Simulation summary

1. ZrTaN3 [Pnma]: HSE06 hybrid DFT enthalpy of formation -1.34 eV per atom
2. Na3Ba2Ir6B6 [I4/mmm]: r²SCAN+rVV10 enthalpy of formation -0.41 eV per atom